| crystal | symmetry | system | method | remark | result |
|---|---|---|---|---|---|
| Mn4Ce4SiGe3 | I4mm, #107 | at p = 20 GPa | r2SCAN | doubtful: two programs disagree under PBEsol | density of states within about 0.4 eV of the Fermi energy 1.364 states/eV per atom |
| In2Au3Ni | P-3m1, #164 | - | LDA | - | mean atomic volume 17 A^3/atom |
| Ca8BaAs5P | P1, #1 | - | WC | doubtful: it includes the strain energy of another functional's geometry | mixing energy relative to BaCa8As6 and BaCa8P6 in the R-3 structure 0.989 meV per atom |
| orthorhombic MoB | - | +0.8% isotropic strain within the (001) plane | r2SCAN | without LO-TO splitting | highest Γ-point phonon frequency 705 cm⁻¹ |
| Rb2CdCl4 | I4/mmm | - | LDA+U | - | calculated E_g^dir 3.334 eV |
| TiBi2ZnO6 | R3, #146 | - | r2SCAN+D3(BJ)-ATM | without LO-TO splitting | highest Γ-point phonon frequency 698 cm⁻¹ |
| Pt2Ni2W | C2/m, #12 | - | PBEsol | - | density of states within about 0.4 eV of the Fermi energy 0.873 states/eV per atom; G_H 114.3 GPa; Young's modulus E in the Hill approximation 302.5 GPa; maximum zone-centre vibrational frequency of the computational cell 224.5 cm⁻¹; mixing energy relative to WNi4 and WPt4 in the I4/m structure -37.14 meV per atom; Poisson's ratio ν_H in the Hill approximation 0.324 |
| Ga3Al2BN6 | P3m1 | - | r2SCAN | without LO-TO splitting | highest Γ-point phonon frequency 1136 cm⁻¹ |
| Ga2InSe2 | R3m, #160 | - | r2SCAN | - | bulk modulus K 38 GPa |
| Al3InN2P2 | Cm, #8 | - | PBEsol | - | bulk modulus K 104 GPa |
| Pt10RhIr | I4/mmm, #139 | at p = 4.5 GPa | SevenNet-0 (machine-learned potential) | - | mean atomic volume 15 A^3/atom |
| Cd3PBrI2 | Pm, #6 | +0.75% uniaxial strain parallel to [010] | r2SCAN | - | ΔE vs. the undeformed cell 0.219 meV per atom; applied uniaxial stress (σ > 0 for tension) 0.258 GPa |